Simulation summary

Compound, Symmetry, Theory, Formation energy [eV atom⁻¹]
YCu₇O₁₂, Im3̄, r²SCAN, -1.04